Calculated properties

Compound & Case & Method & Remark & Result \\
\hline
(001) face of silicon (2×1 structure, rest of the surface covered with H) & band of the symmetric Ge-H stretch of GeH3 bonded to Si (2 modes per cell) at the reacting site after the step Ge2H6(g) → GeH3* + GeH3* (at the two atoms of one dimer (bare Si and bare Si)), A$_{cell}$ = 2.4 nm² & rev-vdW-DF2 & not checked against measurements; the product may have lower forms & infrared intensity (per cell, field normal to the surface) 58 km/mol \\
amorphous SiO$_2$ slab bearing 4.1 OH per square nanometer of surface & band of the antisymmetric N-C stretch of CH3 bonded to N (mixed with the rock of CH3 bonded to N; one mode per cell) at the reacting site before the step O-H* + O-Hf(C5H5)(NMe2)2* → (O)2Hf(C5H5)(NMe2)* + HNMe2 (earlier: HfCp(NMe2)3 binds at O-H and loses NMe2 as HNMe2), A$_{cell}$ = 1.5 nm² & DFT-PBEsol & not checked against measurements; one small patch, and a learned potential made the glass; rough, from few k-points & infrared intensity (per cell, summed over both in-plane directions) 19 km/mol \\
(0001) surface of β-Si$_3$N$_4$ bearing 6.0 NH$_2$ and 6.0 NH per square nanometer & band of the N-H stretch of hydrogen-bonded NH2 bonded to two Si (the lower in wavenumber of 2 such; one mode per cell) at the reacting site before the step N-MoF5* + NH3 → N-MoF4(NH2)* + HF (earlier: MoF6 binds at N-H and loses F as HF; one surface proton had also moved), A$_{cell}$ = 1.5 nm² & DFT-PBEsol & not checked against measurements & infrared intensity (per cell, field normal to the surface) 5.7 km/mol \\